r2SCAN on HSE06 geometries predicts that a defect pair of fluorine on the oxygen site and barium on the hafnium site (FO–BaHf) in monoclinic HfO2 in P2_1/c, monoclinic (charge 0, spin 1/2, on the O site with 3 Hf at a mean 2.08 Å, about C1 symmetry, nucleus: Ba with 1 F at 2.40 Å and 7 O at 2.40 to 3.25 Å, part of the defect, 4.43 Å from the atom with the most spin) (remark: this charge is never the stable one; the isotropic part lacks core polarization) has an isotropic ¹³⁷Ba hyperfine coupling a of 91.2 MHz and an anisotropic ¹³⁷Ba hyperfine parameter b (A∥ = a + 2b) of 29.9 MHz.